Computed values

Task: estimate the PET-OMat-S (machine-learned potential) result for tetragonal Ta2Co2Al [P4/mbm].
Answer: formation energy per atom -0.3 eV atom⁻¹

Q: What does r2SCAN+D3(BJ) give for triclinic C4H6N4O3Te2 [P-1]?
A: The formation energy per atom is -0.1 eV atom⁻¹.

Q: What does MACE-MPA-0 (machine-learned potential) give for tetragonal BeGeN2 [I-42d]?
A: The formation energy per atom is -0.7 eV atom⁻¹.

Q: What does r²SCAN give for hexagonal YSi2?
A: The formation energy per atom is -0.6 eV atom⁻¹.

Task: estimate the r2SCAN+rVV10 result for trigonal NbW2Se2Te4 [P3m1].
Answer: formation energy per atom -0.4 eV atom⁻¹

Task: estimate the GGA-PBEsol result for trigonal WVSi4C6 [P3m1].
Answer: formation energy per atom 0.1 eV atom⁻¹

Q: What does GGA-PBEsol give for orthorhombic TiPdGeSi [Pmn21]?
A: The formation energy per atom is -0.5 eV atom⁻¹.

Task: estimate the r²SCAN result for Mg8Ag6AlSn [I4/mmm].
Answer: formation energy per atom -0.2 eV atom⁻¹